* orthorhombic Y3MgAgAu2Al2 (Amm2): DFT-r2SCAN volume-normalized absorption cross section of a small nanosphere in water (400–700 nm) 18 μm²/μm³, volume-normalized absorption cross section of a small nanosphere in water (700–1350 nm) 5.2 μm²/μm³
* ScPd (Pm-3m): DFT-r2SCAN volume-normalized absorption cross section of a small nanosphere in water (400–700 nm) 32 μm²/μm³, volume-normalized absorption cross section of a small nanosphere in water (700–1350 nm) 6.2 μm²/μm³
* tetragonal CoIr3 intermetallic (I4/mmm): DFT-r2SCAN volume-normalized absorption cross section of a small nanosphere in water (400–700 nm) 6.8 μm²/μm³, volume-normalized absorption cross section of a small nanosphere in water (700–1350 nm) 2.4 μm²/μm³
* hexagonal Ba2La3Si7 (barium lanthanum silicide) (P-62m): DFT-r2SCAN volume-normalized absorption cross section of a small nanosphere in water (400–700 nm) 15 μm²/μm³, volume-normalized absorption cross section of a small nanosphere in water (700–1350 nm) 5.7 μm²/μm³
* tetragonal TiMo8 intermetallic (I4/mmm): DFT-r2SCAN volume-normalized absorption cross section of a small nanosphere in water (400–700 nm) 9.6 μm²/μm³, volume-normalized absorption cross section of a small nanosphere in water (700–1350 nm) 3.7 μm²/μm³
* Ti3PtC (R-3c): DFT-r2SCAN volume-normalized absorption cross section of a small nanosphere in water (400–700 nm) 11 μm²/μm³, volume-normalized absorption cross section of a small nanosphere in water (700–1350 nm) 5.7 μm²/μm³
* rhombohedral ScAuAl4Ge2 (scandium gold aluminum germanide) (R-3m): DFT-r2SCAN volume-normalized absorption cross section of a small nanosphere in water (400–700 nm) 11 μm²/μm³, volume-normalized absorption cross section of a small nanosphere in water (700–1350 nm) 5.3 μm²/μm³
* rhombohedral AuBi2Te (gold bismuth telluride) (R-3m): r2SCAN+rVV10 volume-normalized absorption cross section of a small nanosphere in water (400–700 nm) 9.0 μm²/μm³, volume-normalized absorption cross section of a small nanosphere in water (700–1350 nm) 1.6 μm²/μm³
* hexagonal CaRh4B (calcium rhodium boride) (P6/mmm): DFT-r2SCAN volume-normalized absorption cross section of a small nanosphere in water (400–700 nm) 14 μm²/μm³, volume-normalized absorption cross section of a small nanosphere in water (700–1350 nm) 4.4 μm²/μm³
* orthorhombic Ca4InGe3 (calcium indium germanide) (Pmm2): DFT-r2SCAN volume-normalized absorption cross section of a small nanosphere in water (400–700 nm) 11 μm²/μm³, volume-normalized absorption cross section of a small nanosphere in water (700–1350 nm) 6.5 μm²/μm³
* monoclinic Y2AlSiC (P2_1/m): DFT-r2SCAN volume-normalized absorption cross section of a small nanosphere in water (400–700 nm) 14 μm²/μm³, volume-normalized absorption cross section of a small nanosphere in water (700–1350 nm) 5.1 μm²/μm³
* hexagonal Zr3Cu4Sn2 intermetallic (P-62m): DFT-r2SCAN volume-normalized absorption cross section of a small nanosphere in water (400–700 nm) 14 μm²/μm³, volume-normalized absorption cross section of a small nanosphere in water (700–1350 nm) 4.3 μm²/μm³